{"formula": "Cu4Ag2PdIn3Sn2", "sg": "Pm", "xc": "r2SCAN meta-GGA", "remark": "doubtful: a label or description may not fit the structure that was computed", "ΔH_mix relative to Cu4Ag3In3Sn2 (R3m) and Cu4Pd3In3Sn2 (R3m) [meV per atom]": -1.275}